- SnO2 (space group P42/mnm) with 2.08% of the Sn atoms replaced by Ti (5.7×10²⁰ cm⁻³), neutral dopants in a periodic supercell, undoped r2SCAN lattice parameters, without SOC: LAK on r2SCAN geometries (remark: not checked against measurements) mean energy of the lowest Ti d level in the conduction band (above the valence band edge) 3.12 eV, bottom of the lowest Ti d level in the conduction band (above the valence band edge) 3.09 eV, top of the lowest Ti d level in the conduction band (above the valence band edge) 3.13 eV, filling of the lowest Ti d level in the conduction band 0.0 %, share on Ti of the lowest Ti d level in the conduction band 83 %